Computed values

DFT-HSE06 run on hexagonal GaN, Mn(Ga), charge +2, spin 1, about C3v symmetry, nucleus: Ga with 4 N at 1.94 to 1.97 Å, 6.08 Å from the atom with the most spin, mean of 6 alike (remark: the isotropic part lacks core polarization) finished: smallest-magnitude principal value of the ⁶⁹Ga hyperfine tensor = 1.34 MHz, ⁶⁹Ga principal hyperfine coupling constant (second largest in magnitude) = 1.36 MHz, principal value of A(⁶⁹Ga) with the greatest magnitude = 1.55 MHz
DFT-HSE06 run on beta-Ga2O3 (space group C2/m), N(O), charge +2, spin 1/2, on the O site with 3 Ga at a mean 1.91 Å, about C1 symmetry, nucleus: Ga with 4 O at 1.79 to 1.96 Å, 2.8 Å from the atom with the most spin (remark: the isotropic part lacks core polarization) finished: smallest-magnitude principal value of the ⁶⁹Ga hyperfine tensor = -12.1 MHz, ⁶⁹Ga principal hyperfine coupling constant (second largest in magnitude) = -14.3 MHz, principal value of A(⁶⁹Ga) with the greatest magnitude = -15.9 MHz
DFT-HSE06 run on cubic AsGa, (H(i)–V(As)) defect complex, charge +1, spin 1/2, about Cs symmetry, nucleus: Ga with 1 H at 1.60 Å and 3 As at 2.45 to 2.46 Å, 3.94 Å from the atom with the most spin (remark: this charge is never the stable one; the isotropic part lacks core polarization) finished: smallest-magnitude principal value of the ⁶⁹Ga hyperfine tensor = 369 MHz, ⁶⁹Ga principal hyperfine coupling constant (second largest in magnitude) = 371 MHz, principal value of A(⁶⁹Ga) with the greatest magnitude = 407 MHz
DFT-HSE06 run on GaInO4Zn (space group P2/m), Zn(In), Ga and Zn ordered in rows, charge 0, spin 1/2, on the In site with 6 O at a mean 2.19 Å, about C2h symmetry, nucleus: Ga with 5 O at 1.87 to 2.17 Å, 3.89 Å from the atom with the most spin, mean of 2 alike (remark: the isotropic part lacks core polarization) finished: smallest-magnitude principal value of the ⁶⁹Ga hyperfine tensor = -4.34 MHz, ⁶⁹Ga principal hyperfine coupling constant (second largest in magnitude) = -4.54 MHz, principal value of A(⁶⁹Ga) with the greatest magnitude = -4.76 MHz